CaMnSiO4 (Pnma): theory against experiment

Density
- calculated, DFT-r2SCAN: 3.48 g/cm³
- calculated, r2SCAN+U: 3.47 g/cm³
- calculated, DFT-HSE06: 3.46 g/cm³
- experiment: 3.49 g/cm³ (glaucochroite, olivine type, from X-ray cell)
- experiment: 3.441 g/cm³ (olivine, 298 K, X-ray diffraction)
- experiment: 3.407 g/cm³ (glaucochroite (olivine), measured directly, natural mineral)
- experiment: 3.4 g/cm³ (glaucochroite, orthorhombic)